Calculated properties

## ordered Ge0.25Si0.75 (space group P3m1, no. 156), (0001)-plane biaxial strain: +1.2%
GLLB-SC results
hole effective mass (harmonic mean over directions): 0.216 m_e

## HfSi2O6 (space group C2), on the lattice of TiSi2O6
DFT-PBE results
remark: doubtful
hole effective mass (harmonic mean over directions): 2.086 m_e

## InGaAlP3 (space group P3m1)
DFT-PBE results
hole effective mass (harmonic mean over directions): 0.229 m_e

## LaSiGeNbO8 (space group I-4m2)
DFT-PBE results
hole effective mass (harmonic mean over directions): 1.198 m_e

## Zr2GeSiO8 (space group I-4, no. 82), (100)-plane biaxial strain: +2%, cell clamped out of plane
DFT-PBE results
hole effective mass (harmonic mean over directions): 1.570 m_e
energy relative to the unstrained structure: 10.69 meV per atom
mean in-plane normal stress in the tension-positive convention: 8.277 GPa

## ordered Ga0.25Al0.75N (space group P3m1, no. 156), (0001)-plane biaxial strain: +3%
mBJ results
hole effective mass (harmonic mean over directions): 0.744 m_e

## In2GaAlSe6, isolated sheet, +1.5% equibiaxial in-plane strain
revPBE+D3(BJ) results
hole effective mass (harmonic mean over directions): 0.516 m_e

## BaSr2Sn3O9 (space group P4/mmm, no. 123), (001)-plane biaxial strain: +3%
DFT-PBE results
remark: doubtful
hole effective mass (harmonic mean over directions): 1.103 m_e

## ordered MoS0.25Se1.75 (space group Cm, no. 8), -0.8% strain applied along the [010] axis
DFT (LDA) results
hole effective mass (harmonic mean over directions): 0.869 m_e

## SrCaZr2O6 (space group P4/mmm, no. 123)
DFT-r2SCAN results
remark: doubtful
hole effective mass (harmonic mean over directions): 1.299 m_e

## SrSnO2 (space group P4mm, no. 99)
DFT-PBEsol results
remark: doubtful
hole effective mass (harmonic mean over directions): 0.658 m_e

## SnGe2Si3N8 (space group Pm), +3.6% biaxial strain in the (001) plane, other dimensions held
DFT-PBE results
remark: doubtful
hole effective mass (harmonic mean over directions): 1.224 m_e

## SnSi2GeO8 (space group P2, no. 3)
DFT-PBEsol results
hole effective mass (harmonic mean over directions): 1.785 m_e

## antimony selenoiodide (space group Pnma, no. 62), +0.5% strain applied along the [100] axis
PBE+D3(BJ) results
remark: doubtful
hole effective mass (harmonic mean over directions): 0.641 m_e

## InAl3P2As2 (space group Pm, no. 6), (001)-plane biaxial strain: +2.4%
DFT-PBE results
hole effective mass (harmonic mean over directions): 0.198 m_e
energy relative to the unstrained structure: 12.07 meV per atom
mean in-plane normal stress in the tension-positive convention: 3.330 GPa

## BaPb7Zn4S12 (space group Pm, no. 6)
DFT-PBE results
hole effective mass (harmonic mean over directions): 0.375 m_e

## tin dioxide (space group P3121, no. 152), (10-10)-plane biaxial strain: +1%
DFT-PBE results
remark: doubtful
hole effective mass (harmonic mean over directions): 4.376 m_e

## cubic barium titanate (space group Pm-3m, no. 221), (001)-plane biaxial strain: -4.5%, cell clamped out of plane
DFT-r2SCAN results
remark: doubtful
hole effective mass (harmonic mean over directions): 1.082 m_e

## Sc2In2Al3N7 (space group R3m), -1% biaxial strain in the (0001) plane
DFT-r2SCAN results
hole effective mass (harmonic mean over directions): 0.657 m_e
energy relative to the unstrained structure: 3.825 meV per atom
mean in-plane normal stress in the tension-positive convention: -5.644 GPa

## PbCaZr2O6 (space group I-42m, no. 121)
DFT-r2SCAN results
hole effective mass (harmonic mean over directions): 1.312 m_e

## Na6O2ClI (space group P4/mmm, no. 123)
DFT-PBE results
hole effective mass (harmonic mean over directions): 1.519 m_e

## M'-type lutetium tantalate, (001)-plane biaxial strain: +2%
DFT-PBE results
hole effective mass (harmonic mean over directions): 2.866 m_e

## sodium manganese dioxide (space group P-1, no. 2)
TPSS results
remark: doubtful
hole effective mass (harmonic mean over directions): 2.578 m_e

## ordered MoS1.5Se0.5, isolated sheet, +0.5% equibiaxial in-plane strain
GFN1-xTB (tight binding) results
hole effective mass (harmonic mean over directions): 1.259 m_e
energy relative to the unstrained structure: 0.516 meV per atom
mean normal membrane stress (tension positive): 0.516 N/m